Calculated properties

YWO4Br (space group C2/m); r2SCAN shifted to the HSE06 gap; refractive index at 589 nm (along b) 1.91; refractive index at 589 nm (at 3° from c) 2.02; refractive index at 589 nm (nearly perpendicular to the bc plane) 2.04
Mn2GeO4 (space group Pbam); r2SCAN+U shifted to the HSE06 gap; refractive index at 589 nm (along a) 2.05; refractive index at 589 nm (along b) 2.02; refractive index at 589 nm (along c) 2.04 [observed: refractive index 2.04 (high-pressure form, orthorhombic, mean index)]
CdMn2SnO6 (space group R3); r2SCAN+U shifted to the HSE06 gap; refractive index at 589 nm (across c) 3.43; refractive index at 589 nm (along c) 3.94
C18S2F10 (space group P-1); r2SCAN+rVV10 shifted to the HSE06 gap; refractive index at 589 nm (at 36° from a) 1.51; refractive index at 589 nm (at 3° from b) 2.18; refractive index at 589 nm (at 28° from c) 2.51
Sr3SmRhO6 (space group R-3c); r2SCAN shifted to the HSE06 gap; refractive index at 589 nm (across c) 2.05; refractive index at 589 nm (along c) 2.18
Pd2MoO6 (space group P42/mnm); r2SCAN shifted to the HSE06 gap; refractive index at 589 nm (across c) 1.46; refractive index at 589 nm (along c) 1.80
Sr2La2CoFeO8 (space group Pm); r2SCAN+U shifted to the HSE06 gap; refractive index at 589 nm (perpendicular to the ab plane) 2.17; refractive index at 589 nm (along b) 2.63; refractive index at 589 nm (along a) 2.66
K2ThI2Br4 (space group I4/mmm); r2SCAN+rVV10 shifted to the HSE06 gap; refractive index at 589 nm (across c) 1.89; refractive index at 589 nm (along c) 1.93
AcBiO4 (space group I4_1/a); r2SCAN shifted to the HSE06 gap; refractive index at 589 nm (across c) 2.26; refractive index at 589 nm (along c) 2.23
AgHgBr2Cl (space group P2_1/m); r2SCAN+rVV10 shifted to the HSE06 gap; refractive index at 589 nm (at 12° from c) 2.07; refractive index at 589 nm (along b) 2.13; refractive index at 589 nm (at 34° from a) 2.68
Tl3HoSc2Se6 (space group C2/m); r2SCAN+rVV10 shifted to the HSE06 gap; refractive index at 589 nm (along a) 3.15; refractive index at 589 nm (along b) 3.16; refractive index at 589 nm (perpendicular to the ab plane) 3.39
Ba2Sr2Bi2O (space group I4/mmm); r2SCAN shifted to the HSE06 gap with spin–orbit coupling; refractive index at 589 nm (across c) 3.44; refractive index at 589 nm (along c) 3.89
CsKTiSeS2 (space group C2/m); r2SCAN+rVV10 shifted to the HSE06 gap; refractive index at 589 nm (along b) 2.06; refractive index at 589 nm (at 5° from c) 2.29; refractive index at 589 nm (nearly perpendicular to the bc plane) 2.33
K2CoS2 (space group Ibam); r2SCAN+rVV10 shifted to the HSE06 gap; refractive index at 589 nm (along a) 1.91; refractive index at 589 nm (along b) 1.91; refractive index at 589 nm (along c) 2.10
Ra3TiTa2O9 (space group P-1); r2SCAN+U shifted to the HSE06 gap; refractive index at 589 nm (at 14° from c) 0.99; refractive index at 589 nm (at 32° from a) 1.57; refractive index at 589 nm (along b) 1.78
ordered RbCd0.5Zn0.5P (space group P-6m2); r2SCAN+rVV10 shifted to the HSE06 gap; refractive index at 589 nm (across c) 3.23; refractive index at 589 nm (along c) 2.32
Rb3UNp3S8 (space group R-3m); r2SCAN+rVV10 shifted to the HSE06 gap; refractive index at 589 nm (across c) 2.56; refractive index at 589 nm (along c) 2.14
LiPdGaF6 (space group P-31c); r2SCAN shifted to the HSE06 gap; refractive index at 589 nm (across c) 1.58; refractive index at 589 nm (along c) 1.59
K3YNp2S6 (space group C2/m); r2SCAN+rVV10 shifted to the HSE06 gap; refractive index at 589 nm (perpendicular to the ab plane) 2.20; refractive index at 589 nm (along a) 2.85; refractive index at 589 nm (along b) 2.88
Zr3Sn2S8 (space group C2/m); r2SCAN+rVV10 shifted to the HSE06 gap; refractive index at 589 nm (at 6° from a) 3.95; refractive index at 589 nm (nearly perpendicular to the ab plane) 3.68; refractive index at 589 nm (along b) 3.74
CoAs2O4 (space group P42/m); r2SCAN+U shifted to the HSE06 gap; refractive index at 589 nm (across c) 2.01; refractive index at 589 nm (along c) 2.11
Na2Co(SeO4)2·2H2O (space group P-1); r2SCAN+U shifted to the HSE06 gap; refractive index at 589 nm (at 25° from a) 1.70; refractive index at 589 nm (at 43° from c) 1.71; refractive index at 589 nm (at 44° from b) 1.72
Cs5IO6 (space group C2/m); r2SCAN shifted to the HSE06 gap; refractive index at 589 nm (at 8° from a) 1.80; refractive index at 589 nm (along b) 1.81; refractive index at 589 nm (nearly perpendicular to the ab plane) 1.83
LiTlRuBr6 (space group P312); r2SCAN+rVV10 shifted to the HSE06 gap; refractive index at 589 nm (across c) 2.65; refractive index at 589 nm (along c) 2.71